Calculated properties

Crystal & Symmetry & System & Method & Minimum optical phonon frequency ω$_{min}$ at the Γ point (imaginary modes negative) [cm-1] \\
\hline
MnCoNiSn & F-43m & on the lattice of MnCoNiAl & PET-OMat-S (machine-learned potential) & 217.5 \\
Mg$_{2}$PbSiSb$_{4}$ & I$\bar{4}$ & (001) in-plane biaxial strain of +0.8% & DFT-PBEsol & 33.68 \\